compound, case, theory, shortest O–Ir interatomic distance [angstrom], net atomic charge of the O solute from Bader analysis [e], expansion normal to the boundary relative to the clean boundary [angstrom]
O impurity in a Σ3 [1-10](112) symmetric tilt boundary of FCC Ir, "interstitial segregant, 5.52 atoms/nm² of boundary", r2SCAN, 1.92, -0.88, 0.41